First-principles data

At the DFT (PBEsol) level, neutral V_P (site 3 of 4) in orthorhombic In8P7As (Pmmm, orthorhombic) (32-atom host supercell) shows a density of states within about 0.4 eV of the Fermi level of 0.388 states/eV per atom.
According to DFT (PBEsol), Lu_La in rhombohedral CsLaSTe (R3m, rhombohedral) (1-in-13 replacement) has a substitution energy of 0.60 eV.
According to r²SCAN+SOC, Pd_Ru (next to 8 Al, 2 Co, 1 Ni and 3 Ru) in orthorhombic Ru3CoNi2Al6 (Amm2, orthorhombic) (1-in-6 replacement) has a density of states within about 0.4 eV of the Fermi level of 0.347 states/eV per atom.
According to PET-OMAD-S (machine-learned potential), a neutral Ga-on-Al antisite (site 3 of 3) in GaAl5As6 (Pmm2) (24-atom cell, from the pure elements) has a formation energy of 0.25 eV.
According to DFT (PBEsol), a (100)-oriented surface of monoclinic In3BiSe (P21/m, monoclinic) (6.5 Å slab) has a work function of 4.19 eV.
According to DFT (PBEsol), tetragonal K5AuO2Te (P4/mmm, tetragonal) has an elastic constant C33 of 59.34 GPa, an elastic constant C44 of 7.88 GPa, a Poisson's ratio (Hill average) of 0.293, a longitudinal speed of sound in a polycrystal of 3.395 km/s, a transverse speed of sound in a polycrystal of 1.835 km/s and an elastic Debye temperature of 198.2 K.
At the DFT (PBEsol) level, the (001) surface of Hf6CuZn5 (Immm) (6.9 Å film) shows a density of states within about 0.2 eV of the Fermi level of 1.101 states/eV per atom.
At the OFR2 level, cubic K4Ta3BiO12 (Im-3m, cubic) (remark: doubtful: it includes the strain energy of another functional's geometry) shows a formation energy of -2.36 eV per atom.